Calculated properties

formula & space group & system & functional & remark & result \\
\hline
amorphous phase of InGaZnO$_{4}$ (270 K/ps quench) & - & Ga atom (bonded to 4 O; 3.47 Å from the defect) at interstitial H (charge +1; as a hydroxyl; nearest metals Ga at 2.6 Å, Zn at 2.7 Å, In at 2.7 Å, In at 3.0 Å and In at 3.0 Å) & r2SCAN & such values missed their lab check; a learned potential made the glass; includes a lasting rearrangement of the glass & ⁷¹Ga quadrupolar coupling constant C_Q 9.5 MHz; electric-field-gradient (EFG) asymmetry η 0.72 \\
freestanding (110)-oriented cubic fluorite CeO$_{2}$ (Fm-3m) film 8 cation layers thick & - & biaxially strained by -2%, no adsorbates & r²SCAN+rVV10 & not checked against measurements & average cation Bader charge in cation layer 1 from the surface (averaged over both surfaces) 2.31 e; average cation Bader charge in cation layer 2 from the surface (averaged over both surfaces) 2.38 e; average cation Bader charge in cation layer 3 from the surface (averaged over both surfaces) 2.38 e; average cation Bader charge in cation layer 4 from the surface (averaged over both surfaces) 2.38 e \\
reaction Ti(N(CH3)2)2* → Ti(N(CH3)2)* + N(CH3)2* on Al-terminated γ-TiAl(110) & - & - & RPBE//rev-vdW-DF2 & this method puts whole depositions too far uphill; may include the slab's own magnetism & ΔE$_{rxn}$ (species adsorbed separately) 0.71 eV \\
a-In-Zn-O (cation ratio In:Zn = 2:1) & - & O atom (neighbours Zn at 1.86 Å (which has 4 O), In at 2.04 Å (5 O), In at 2.13 Å (6 O); 2.33 Å from the defect) at an O vacancy holding two H (charge +1; as two H on metals; the missing O was bonded to 3 In and 1 Zn; nearest metals In at 2.2 Å, In at 2.2 Å, In at 2.5 Å, Zn at 2.6 Å and In at 3.3 Å) & r2SCAN & a learned potential made the glass; the structure isn't a minimum in HSE06; this form is never the stable one in HSE06 & atomic s spin population ρ$_{s}$ in the PAW sphere 0.004 electrons; atomic p spin population (PAW sphere) 0.113 electrons \\
Al(CH3)3 adsorbed on Al-terminated RuAl(100) precovered with 1.2 (EtCp) per nm² & - & slab cell with a surface area of 1.61 nm² & rev-vdW-DF2 & the search may have missed a lower arrangement of the layer & q$_{ads}$ (Bader) -0.33 e; ΔΦ$_{ads}$ 0.07 eV; largest harmonic frequency of the adsorbed species 2998 cm^-1 \\
reaction TiCpCl3* + H* → TiCpCl2* + HCl* on Si-terminated C54-TiSi2(111) & - & - & harmonic transition-state theory on optB88-vdW//rev-vdW-DF2 & the same calculation in rev-vdW-DF2 missed its lab check on barriers; only an estimate, as no saddle converged & log10 of the forward rate coefficient in s⁻¹ per surface site at 200 °C, for unit coverages of the reactants 1.1; log10 of the forward rate coefficient in s⁻¹ per surface site at 300 °C, for unit coverages of the reactants 3.1; log10 of the forward rate coefficient in s⁻¹ per surface site at 400 °C, for unit coverages of the reactants 4.4; 300 °C reverse rate constant per site at unit coverages, log10(k/s⁻¹) 9.4 \\
GaN & - & platinum-for-gallium substitution (PtGa), overall spin moment 1 μB when the defect charge is +2, 2 μB when it is +1 & DD-r²SCAN & such barriers missed their lab check, and real ones can be far lower & E$_{b}$,p (classical, CC diagram, q = +1 before capture) 0.00 eV; activation barrier for capture of a hole at charge +1, Marcus model 0.00 eV \\
the gas-phase reaction SiMe2Cl2 → SiMe2Cl + Cl & - & - & ωB97M(2)//PBE0-D3(BJ) & - & ΔH$_{diss}$(298 K) of the bond 483.8 kJ mol⁻¹ \\
surface-bound SiH$_{3}$Br on silicon-terminated NbSi$_{2}$(10$\bar{1}$2) & - & - & optB88-vdW//rev-vdW-DF2 & the same calculation in rev-vdW-DF2 missed its lab check & binding energy to the surface (negative if bound) -0.85 eV; formation energy w.r.t. SiH$_{4}$(g) + HBr(g) + H$_{2}$(g) -1.61 eV \\
bare (0001) face of ruthenium & - & reaction Hf(NMe2)4 → C8H23HfN4* + H* (by C-H scission; Hf(NMe2)4 = tetrakis(dimethylamido)hafnium) at a full inhibitor layer of hexamethyldisilazane (bound by SiMe3(NHSiMe3) → Si2C6H18N* + ½ H2; 1.9 per nm²), in-plane cell area 1.57 nm² & r²SCAN+rVV10 & other bonds change too & partial charge of the reacting Ru atom at the transition state from Bader analysis 0.04 e; partial charge of the reacting C atom at the transition state from Bader analysis 0.30 e; partial charge of the reacting H atom at the transition state from Bader analysis -0.05 e \\
fluorinated silicate glass (SiOF) containing 7 at.% F (Si$_{36}$F$_{8}$O$_{68}$ cell) & - & reaction Si-O + NH3 → Si-NH2 + H-O of one molecule with one Si-O bond, single bond of length 1.61 Å chosen for a low saddle-point energy, nearest neighbours 1 F and 3 O for the attacked Si and 2 Si for the leaving O, angle at the latter 135° & r²SCAN on r²SCAN+rVV10 geometries & barely checked against measurements; the glass is a bond-switching model; other bonds change too; probably about 0.2 eV too low, to judge by coupled cluster on molecules; includes the molecule's move from another atom, where it may react more easily & E$_{act}$ with respect to the molecule's most favorable state next to the bond 1.12 eV \\
amorphous mixed oxide of indium, gallium and zinc in the atomic proportions 2:1:1 & - & O atom (bonded to 1 In, 1 Ga and 1 Zn at 1.85 to 2.03 Å), pristine, quenched model 1 & HSE06 on r²SCAN geometries & such values missed their lab check; a learned potential made the glass & ¹⁷O quadrupolar coupling constant C_Q 5.67 MHz \\
amorphous mixed oxide of indium, gallium and zinc in the atomic proportions 2:1:3 & - & O atom (bonded to 1 In, 1 Ga and 1 Zn; 3.19 Å from the defect) at an O vacancy (charge +2; the missing O was bonded to 2 In, 1 Ga and 1 Zn; nearest metals In at 2.2 Å, Ga at 2.3 Å, In at 2.3 Å, Zn at 2.9 Å and Zn at 3.4 Å) & r2SCAN & not checked against measurements; a learned potential made the glass; includes a lasting rearrangement of the glass; without the cell's charged background, about 0.2 eV higher per unit of positive charge; with the core hole its sign may differ & O 1s BE shift (initial state only) vs. mean O BE of the defect-free film -0.03 eV; initial-state O 1s core-level binding energy shift relative to the same atom in the defect-free structure 0.07 eV \\
β-Si$_{3}$N$_{4}$ & - & manganese-for-silicon substitution (MnSi), -1 charge state, spin-2, near-Cs symmetry & PBEsol on HSE06 geometries & - & total spin-up minus spin-down population of the Mn atoms 3.39 electrons; total spin-up minus spin-down population of the N atoms 0.44 electrons; total spin-up minus spin-down population of the Si atoms 0.16 electrons \\
the gas-phase dissociative ionization e⁻ + Ge(allyl)Me3 → GeMe3 + allyl⁺ + 2 e⁻ & - & - & B2GP-PLYP-D3(BJ)//ωB97X-D3(BJ) & not checked against measurements & E$_{th}$ (thermochemical, 0 K) 10.79 eV \\
amorphous SiO2 on rutile SnO2(101) & - & O atom (bonded to 3 Sn at 2.05 to 2.06 Å; 5.7 Å into the rutile SnO2 from the interface) in a stack & PBEsol ΔSCF on HSE06 geometries & atoms' shifts narrowly missed their lab check; one small model of the interface & core-level O 1s binding-energy shift (relative to the mean line inside the rutile SnO2) 0.11 eV; initial-state part of the O 1s shift (relative to the mean line inside the rutile SnO2) 0.10 eV; final-state (screening) part of the O 1s shift (relative to the mean line inside the rutile SnO2) 0.01 eV \\
SiGe:Al (F-43m, N_Al = 8.7×10²⁰ cm⁻³, 3.7% of Si sites) & - & atomically ordered alloy, neutral dopants on a regular lattice, r2SCAN cell of the dopant-free crystal, SOC off & HSE06 on r²SCAN geometries & not checked against measurements & band velocity at the Fermi surface normalized to the undoped band's (corrected for the dopant array's band folding) 1; band-unfolding weight on the Fermi surface 91 %; fraction of the band's weight on aluminum at the Fermi surface 3.3 %; contribution of the replaced host atom to the band at the Fermi surface before doping 1.5 % \\
the gas-phase dissociative ionization e⁻ + ZrCl2(NH2)2 → ZrCl2(NH2) + NH2⁺ + 2 e⁻ & - & - & B2GP-PLYP-D3(BJ)//ωB97X-D3(BJ) & not checked against measurements & E$_{th}$ (thermochemical, 0 K) 15.33 eV \\
gas-phase reaction GaMe2(NCO) → GaMe2 + NCO & - & - & a collision-limit estimate on ωB97M-V//PBE0-D3(BJ) & not checked against measurements & log10 of the upper limit to the high-pressure-limit rate constant (s⁻¹) at 200 °C -31.7; log10 of the upper limit to the high-pressure-limit rate constant (s⁻¹) at 300 °C -22.9; log10 of the upper limit to the high-pressure-limit rate constant (s⁻¹) at 400 °C -16.8 \\
gas-phase abstraction Al(CH3CH(CH3)O)(CH3)2 + OH → Al(CH3CH(CH3)O)(CH2)(CH3) + H2O & - & - & r²SCAN-D4//ωB97X-D3(BJ) & - & enthalpy of reaction at 298 K -81.0 kJ mol⁻¹ \\
formation of SiIOC(CH$_{3}$)(CHC(CH$_{3}$)(O))* and I* from SiI$_{2}$OC(CH$_{3}$)(CHC(CH$_{3}$)(O))* on the PtSi(011) surface terminated by Si atoms (axes chosen so that b < a < c) & - & - & optB88-vdW//rev-vdW-DF2 & not checked against measurements & ΔE$_{rxn}$ (species adsorbed separately) -0.39 eV \\
Si$_{2}$N$_{2}$O & Cmc2$_{1}$, no. 36 & fluorine–vacancy defect pair (FO–VSi), charge -2, spin 1/2, about C1 symmetry, nucleus: Si with 3 N at 1.63 to 1.79 Å and 1 O at 1.66 Å, 4.46 Å from the atom with the most spin & PBEsol on HSE06 geometries & - & site spin magnetisation (Voronoi-cell integration) 0.009 electrons \\
Cd_Sn point defect in suspended monolayer 1T-SnS$_{2}$ & - & - & r²SCAN+rVV10 with spin–orbit coupling & the same atoms are lower as another defect; such values missed their lab check & charge-state transition level (+2/+1) referenced to the VBM -0.62 eV; charge-state transition level (+2/+1) under the CBM 2.57 eV; (+2/+1) charge transition level relative to the vacuum level -7.73 eV \\
post-reactive complex in the gas-phase reaction of SiH$_{3}$N(CH$_{3}$)$_{2}$ with HCOOH to give SiH$_{3}$OCHO and HN(CH$_{3}$)$_{2}$ & - & in the singlet electronic state & PBE0-D3(BJ)//ωB97X-D3(BJ) & not checked against measurements & H$_{rel}$ (298 K, separated reactants as zero) -73.8 kJ mol⁻¹ \\